Simulation summary

When the aqueous cleavage of the Si-Cl bond of SiH(SiH3)2-Cl (a cluster model of silicon after a halogen's etch) by water (helped by HF) (3 further explicit waters, etchant at 1 mol/L, associative path) is calculated with ωB97M-V/SMD//B3LYP-D4 (remark: this method missed its lab check; no saddle was found, so a constrained structure stands in for it), the G_rel of the 1st TS (forming Si–O bond, 25 °C, zero at separated reactants) is 35.1 kJ mol⁻¹. We ran r2SCAN-D4/SMD//B3LYP-D4 on the aqueous cleavage of the Si-N bond of Si(OH)3-NHSiH3 (a cluster model of silicon nitride) by water (helped by H2SO4) (3 further explicit waters, etchant at 1 mol/L, its parts already together, associative path) (remark: this method missed its lab check; in ωB97M-V/SMD it lies below a neighboring minimum, so is no barrier from that side) and found that its G_rel of the 1st TS (forming Si–O bond, 25 °C, zero at separated reactants) is 20.5 kJ mol⁻¹. We ran r2SCAN-D4/SMD//B3LYP-D4 on the cleavage of the Ge–Ge bond in GeH2(GeH3)-GeH3 (Ge cluster model) by NH3 in aqueous solution (direct mechanism with no adduct intermediate, 3 additional explicit waters, etchant concentration 1 mol/L) (remark: this method missed its lab check; no saddle was found, so a constrained structure stands in for it; in ωB97M-V/SMD it lies below a neighboring minimum, so is no barrier from that side) and found that its Gibbs free energy of the first transition state (Ge-N bond formation and Ge-Ge bond cleavage) relative to the separated reactants at 25 °C is 138.7 kJ mol⁻¹. We ran LC-ωPBE-D3(BJ)/SMD//B3LYP-D4 on hydrolytic cleavage of the germanium–oxygen bond of the GeO2 model compound Ge(OH)3-OGeH3 by H2O in an aqueous medium (associative mechanism, in pure water, 3 extra water molecules treated explicitly) (remark: this method missed its lab check; in ωB97M-V/SMD it lies below a neighboring minimum, so is no barrier from that side) and found that its G_rel of the 1st TS (forming Ge–O bond, 25 °C, zero at separated reactants) is 38.0 kJ mol⁻¹, its G_rel of the 2nd TS (2 H transfers, T = 25 °C, zero at isolated reactants) is 65.0 kJ mol⁻¹ and its relative Gibbs energy of the third transition state (hydrogen transfer, 25 °C, separated reactants = 0) is 61.5 kJ mol⁻¹. When Ge-H bond breaking on germanium with H2O as the attacking species (Ge(GeH3)(OH)2-H cluster, aq.) (associative mechanism, in pure water, 3 extra water molecules treated explicitly) is calculated with r2SCAN-D4/SMD//B3LYP-D4 (remark: this method missed its lab check; in ωB97M-V/SMD it lies below a neighboring minimum, so is no barrier from that side), the relative Gibbs free energy of TS1 (Ge-O bond forming and 2 H transfers, 25 °C, separated reactants set to zero) is 74.8 kJ mol⁻¹. We ran PBE0-D3(BJ)/SMD//B3LYP-D4 on the aqueous oxidation of the Si-Ge bond of Si(SiH3)2(OH)-GeH3 (a cluster model of SiGe) by H2O2 (3 further explicit waters, etchant at 1 mol/L, multistep oxidation) (remark: this method missed its lab check; in ωB97M-V/SMD it lies below a neighboring minimum, so is no barrier from that side) and found that its first transition-state free energy with respect to infinitely separated reactants (silicon–oxygen bond formation and hydrogen transfer, 25 °C) is 67.0 kJ mol⁻¹. We ran r2SCAN-D4/SMD//B3LYP-D4 on the reaction in water in which HO2⁻ retains its O–O bond while cleaving the Ge–Si bond of a Ge(SiH3)(OH)2-SiH3 cluster used to model SiGe (plus 3 explicit H2O, etchant conc. 1 M, proceeding associatively) (remark: this method missed its lab check; no saddle was found, so a constrained structure stands in for it) and found that its G_rel of the 1st TS (forming Ge–O bond, 25 °C, zero at separated reactants) is 21.2 kJ mol⁻¹. When the aqueous SiF3-SnH3 + OH⁻ reaction (Si–Sn cleavage, SiGeSn cluster model) (plus 3 explicit H2O, etchant conc. 1 M, proceeding associatively) is calculated with LC-ωPBE-D3(BJ)/SMD//B3LYP-D4 (remark: this method missed its lab check; no saddle was found, so a constrained structure stands in for it; in ωB97M-V/SMD it lies below a neighboring minimum, so is no barrier from that side), the first transition-state free energy with respect to infinitely separated reactants (silicon–oxygen bond formation and hydrogen transfer, 25 °C) is 35.4 kJ mol⁻¹. We ran PBE0-D3(BJ)/SMD//B3LYP-D4 on the reaction of Sn(OH)2F–OSn(OH)3 (model compound for SnO2) with HF and the H3O⁺ ion that cleaves the Sn–O linkage in water (3 extra explicit H2O, [preassociated etchant] = 1 M, via initial coordination of the entering group to the metal) (remark: this method missed its lab check; the vibrations don't confirm a saddle; includes the metal's uptake of water; the metal may hold too few waters; forms with a further bridge, which can be much lower, were left out) and found that its relative Gibbs free energy of TS1 (Sn-F bond forming and 2 H transfers, 25 °C, separated reactants set to zero) is -69.1 kJ mol⁻¹. We ran r2SCAN-D4/SMD//B3LYP-D4 on the reaction Si(OH)3-SiH2OH + H2O (Si-Si cleavage, aqueous, Si cluster model) (associative mechanism, in pure water, 3 extra water molecules treated explicitly) (remark: this method missed its lab check; in ωB97M-V/SMD it lies below a neighboring minimum, so is no barrier from that side) and found that its relative Gibbs free energy of TS1 (Si-O bond forming and 2 H transfers, 25 °C, separated reactants set to zero) is 66.7 kJ mol⁻¹ and its Gibbs free energy of the second transition state (H transfer) relative to the separated reactants at 25 °C is 70.6 kJ mol⁻¹. We ran LC-ωPBE-D3(BJ)/SMD//B3LYP-D4 on the reaction in which peroxyacetic acid oxidizes the Ge–Si bond of Ge(OSiH3)3-SiH3, a molecular model of SiGe underneath its native oxide, in water (reactants plus 3 explicit H2O, etchant conc. 1 M, multistep oxidative route) (remark: this method missed its lab check; no saddle was found, so a constrained structure stands in for it) and found that its G_rel of the 1st TS (forming Si–O bond, 25 °C, zero at separated reactants) is 32.8 kJ mol⁻¹. When the aqueous cleavage of the Ge-Ge bond of GeH3-GeH3 (a cluster model of germanium) by HF2⁻ (direct mechanism with no adduct intermediate, 3 additional explicit waters, etchant concentration 1 mol/L) is calculated with ωB97M-V/C-PCM//B3LYP-D4 (remark: this method missed its lab check; no saddle was found, so a constrained structure stands in for it), the Gibbs free energy of the first transition state (Ge-F bond formation and Ge-Ge bond cleavage) relative to the separated reactants at 25 °C is 146.7 kJ mol⁻¹. We ran r2SCAN-D4/SMD//B3LYP-D4 on the wet-etch step in which NH3 in water breaks the Si-Ge bond of the SiGe cluster model SiH2(GeH3)-GeH3 (direct mechanism with no adduct intermediate, 3 additional explicit waters, etchant concentration 1 mol/L) (remark: this method missed its lab check; no saddle was found, so a constrained structure stands in for it) and found that its ΔG‡ of the first step (concerted Si–N formation and Si–Ge cleavage) measured from the separated reactants at 25 °C is 122.7 kJ mol⁻¹. We ran LC-ωPBE-D3(BJ)/SMD//B3LYP-D4 on the aqueous oxidation of the Ge-Si bond of Ge(SiH3)2(OH)-SiH3 (a cluster model of SiGe) by peracetic acid (3 further explicit waters, etchant at 1 mol/L, multistep oxidation) (remark: this method missed its lab check; the vibrations don't confirm a saddle) and found that its G_rel of the 1st TS (forming Si–O bond, 25 °C, zero at separated reactants) is 73.3 kJ mol⁻¹. When the aqueous cleavage of the Si-O bond of Si(OSiH3)(OH)2-OSiH3 (a cluster model of SiO2) by HCl (3 further explicit waters, etchant at 1 mol/L, its parts already together, associative path) is calculated with ωB97M-V/C-PCM//B3LYP-D4 (remark: this method missed its lab check; in ωB97M-V/SMD it lies below a neighboring minimum, so is no barrier from that side), the relative Gibbs free energy of TS1 (Si-Cl bond forming and 2 H transfers, 25 °C, separated reactants set to zero) is 81.5 kJ mol⁻¹. When the aqueous cleavage of the Si-N bond of SiH-NH at a corner of the cage Si4(NH)6, whose other corners bear H (a cluster model of silicon nitride) by water (helped by H3PO4) (3 further explicit waters, etchant at 1 mol/L, associative path) is calculated with r2SCAN-D4/SMD//B3LYP-D4 (remark: this method missed its lab check; no saddle was found, so a constrained structure stands in for it), the G_rel of the 1st TS (forming Si–O bond, 25 °C, zero at separated reactants) is 10.7 kJ mol⁻¹. When the splitting of the silicon model compound Si(SiH3)2F-SiH3 at the Si-Si bond by HF in water (plus 3 explicit H2O, etchant conc. 1 M, proceeding associatively) is calculated with LC-ωPBE-D3(BJ)/SMD//B3LYP-D4 (remark: this method missed its lab check; in ωB97M-V/SMD it lies below a neighboring minimum, so is no barrier from that side), the first transition-state free energy with respect to infinitely separated reactants (silicon–fluorine bond formation and hydrogen transfer, 25 °C) is 33.3 kJ mol⁻¹. When the aqueous cleavage of the As-O bond of As(OH)2-OAs(OH)2 (a cluster model of the native oxide of a III-V compound of As) by F⁻ (3 further explicit waters, etchant at 1 mol/L, associative path) is calculated with ωB97M-V/SMD//B3LYP-D4 (remark: this method missed its lab check; the vibrations don't confirm a saddle), the G_rel of the 1st TS (forming As–F bond, 25 °C, zero at separated reactants) is 55.0 kJ mol⁻¹. When the aqueous GeH(SiH3)2-SiH3 + OH⁻ reaction (Ge–Si cleavage, SiGe cluster model) (direct mechanism with no adduct intermediate, 3 additional explicit waters, etchant concentration 1 mol/L) is calculated with r2SCAN-D4/SMD//B3LYP-D4 (remark: this method missed its lab check; no saddle was found, so a constrained structure stands in for it), the ΔG‡ of the first step (concerted Ge–O formation and Ge–Si cleavage) measured from the separated reactants at 25 °C is 132.3 kJ mol⁻¹. We ran ωB97M-V/C-PCM//B3LYP-D4 on the rupture of the Si–N bond of Si(OSiH3)(NH2)2-NHSiH3 (a model cluster for silicon oxynitride) by a water molecule with the aid of H3PO4 in aqueous solution (plus 3 explicit H2O, etchant conc. 1 M, proceeding associatively) (remark: this method missed its lab check; no saddle was found, so a constrained structure stands in for it) and found that its G_rel of the 1st TS (forming Si–O bond, 25 °C, zero at separated reactants) is 43.4 kJ mol⁻¹. When the aqueous oxidation of the Si-Si bond of Si(OSiH3)(SiH3)2-SiH3 (a cluster model of silicon under its native oxide) by H2O2 (reactants plus 3 explicit H2O, etchant conc. 1 M, multistep oxidative route) is calculated with LC-ωPBE-D3(BJ)/SMD//B3LYP-D4 (remark: this method missed its lab check; in ωB97M-V/SMD it lies below a neighboring minimum, so is no barrier from that side), the relative Gibbs free energy of TS1 (Si-O bond forming and 2 H transfers, 25 °C, separated reactants set to zero) is 84.0 kJ mol⁻¹. When OH⁻ attack on SiH3-F in water leading to Si–F cleavage (plus 3 explicit H2O, etchant conc. 1 M, proceeding associatively) is calculated with LC-ωPBE-D3(BJ)/SMD//B3LYP-D4 (remark: this method missed its lab check; no saddle was found, so a constrained structure stands in for it; in ωB97M-V/SMD it lies below a neighboring minimum, so is no barrier from that side), the first transition-state free energy with respect to infinitely separated reactants (silicon–oxygen bond formation and hydrogen transfer, 25 °C) is 30.6 kJ mol⁻¹. We ran ωB97M-V/C-PCM//B3LYP-D4 on the aqueous cleavage of the Si-O bond of Si(OH)3-OSiH3 (a cluster model of SiO2) by water (helped by NH4⁺) (plus 3 explicit H2O, etchant conc. 1 M, proceeding associatively) (remark: this method missed its lab check; in ωB97M-V/SMD it lies below a neighboring minimum, so is no barrier from that side) and found that its first transition-state free energy with respect to infinitely separated reactants (silicon–oxygen bond formation and hydrogen transfer, 25 °C) is 90.6 kJ mol⁻¹, its Gibbs free energy of the second transition state (H transfer) relative to the separated reactants at 25 °C is 91.3 kJ mol⁻¹ and its TS3 free energy vs. free reactants (Si-O bond rupture, 25 °C) is 80.5 kJ mol⁻¹. When the aqueous cleavage of the Si-H bond of Si(GeH3)F2-H (a cluster model of SiGe) by F⁻ (3 further explicit waters, etchant at 1 mol/L, associative path) is calculated with ωB97M-V/C-PCM//B3LYP-D4 (remark: this method missed its lab check; no saddle was found, so a constrained structure stands in for it; in ωB97M-V/SMD it lies below a neighboring minimum, so is no barrier from that side), the G_rel of the 1st TS (forming Si–F bond, 25 °C, zero at separated reactants) is 40.5 kJ mol⁻¹. We ran LC-ωPBE-D3(BJ)/SMD//B3LYP-D4 on the cleavage of the Ge–Ge bond in GeF3-GeH3 (Ge cluster model) by HF in aqueous solution (plus 3 explicit H2O, etchant conc. 1 M, proceeding associatively) (remark: this method missed its lab check; in ωB97M-V/SMD it lies below a neighboring minimum, so is no barrier from that side) and found that its first transition-state free energy with respect to infinitely separated reactants (germanium–fluorine bond formation and hydrogen transfer, 25 °C) is 28.5 kJ mol⁻¹. We ran LC-ωPBE-D3(BJ)/SMD//B3LYP-D4 on the wet-etch step in which HF in water breaks the Si-Sn bond of the SiGeSn cluster model SiH2(OH)-SnH3 (plus 3 explicit H2O, etchant conc. 1 M, proceeding associatively) (remark: this method missed its lab check; in ωB97M-V/SMD it lies below a neighboring minimum, so is no barrier from that side) and found that its relative Gibbs free energy of TS1 (Si-F bond forming and 2 H transfers, 25 °C, separated reactants set to zero) is 52.5 kJ mol⁻¹ and its G_rel of the 2nd TS (2 H transfers, T = 25 °C, zero at isolated reactants) is 50.5 kJ mol⁻¹. We ran LC-ωPBE-D3(BJ)/SMD//B3LYP-D4 on the aqueous cleavage of the Si-O bond of SiH-O at a corner of the cage Si4O6, whose other corners bear H (a cluster model of hydrogen silsesquioxane) by H3PO4 (3 further explicit waters, etchant at 1 mol/L, associative path) (remark: this method missed its lab check; in ωB97M-V/SMD it lies below a neighboring minimum, so is no barrier from that side) and found that its G_rel of the 1st TS (forming Si–O bond, 25 °C, zero at separated reactants) is 33.1 kJ mol⁻¹. We ran ωB97M-V/C-PCM//B3LYP-D4 on the aqueous-phase scission of the Si-C linkage by F⁻ in the SiF3-CH3 cluster representing a low-κ organosilicate dielectric (plus 4 explicit H2O, etchant conc. 1 M, proceeding associatively) (remark: this method missed its lab check; no saddle was found, so a constrained structure stands in for it; in ωB97M-V/SMD it lies below a neighboring minimum, so is no barrier from that side) and found that its G_rel of the 1st TS (forming Si–F bond, 25 °C, zero at separated reactants) is 36.0 kJ mol⁻¹. We ran LC-ωPBE-D3(BJ)/SMD//B3LYP-D4 on the aqueous cleavage of the Ge-Ge bond of GeH2(GeH3)-GeH3 (a cluster model of germanium) by water (helped by F⁻) (direct mechanism with no adduct intermediate, 3 additional explicit waters, etchant concentration 1 mol/L) (remark: this method missed its lab check; no saddle was found, so a constrained structure stands in for it) and found that its relative Gibbs free energy of transition state 1 at 25 °C (Ge–O bond making, Ge–Ge bond breaking and H transfer, separated reactants = 0) is 161.3 kJ mol⁻¹. We ran ωB97M-V/SMD//B3LYP-D4 on the Si(OH)2-Si + H2O2 reaction (aqueous Si-Si oxidation, Si(100) modeled as an edge of the H-terminated Si10 cage) (reactants plus 3 explicit H2O, etchant conc. 1 M, multistep oxidative route) (remark: this method missed its lab check; in ωB97M-V/SMD it lies below a neighboring minimum, so is no barrier from that side) and found that its first transition-state free energy with respect to infinitely separated reactants (silicon–oxygen bond formation and hydrogen transfer, 25 °C) is 68.0 kJ mol⁻¹. We ran r2SCAN-D4/SMD//B3LYP-D4 on the aqueous cleavage of the Sb-O bond of Sb(OH)2-OSb(OH)2 (a cluster model of the native oxide of a III-V compound of Sb) by acid hydrolysis with H3O⁺ (plus 3 explicit H2O, etchant conc. 1 M, proceeding associatively) (remark: this method missed its lab check; in ωB97M-V/SMD it lies below a neighboring minimum, so is no barrier from that side; probably too high, as the hydronium must stay beside the bond) and found that its G_rel of the 1st TS (forming Sb–O bond, 25 °C, zero at separated reactants) is 9.6 kJ mol⁻¹. When Si-Si scission by F⁻(aq) (Si model cluster: SiF3-SiH3) (plus 3 explicit H2O, etchant conc. 1 M, proceeding associatively) is calculated with ωB97M-V/C-PCM//B3LYP-D4 (remark: this method missed its lab check; no saddle was found, so a constrained structure stands in for it; in ωB97M-V/SMD it lies below a neighboring minimum, so is no barrier from that side), the G_rel of the 1st TS (forming Si–F bond, 25 °C, zero at separated reactants) is 37.3 kJ mol⁻¹.